DFT results

| Crystal | System | Method | Remark | Change in vacuum level on adsorption (after minus before) [eV] |
|---|---|---|---|---|
| hydroxylated monoclinic ZrO2(-111), with 4.5 bridging OH per nm² | intact adsorbed TaCl5, coverage 0.75 per nm² | r²SCAN on r²SCAN+rVV10 geometries | a bond of the surface opens | 1.20 |
| hydroxylated monoclinic HfO2(-111), with 2.3 terminal OH and 2.3 bridging OH per nm² | intact adsorbed AlMeCl2, coverage 0.76 per nm² | r²SCAN on r²SCAN+rVV10 geometries | a bond of the surface opens | 0.42 |